crystal & space group & theory & electron effective mass m* [m₀] \\
\hline
Ag$_{2}$MnCr$_{2}$S$_{6}$ & C2/m & DFT-r2SCAN & 0.72 \\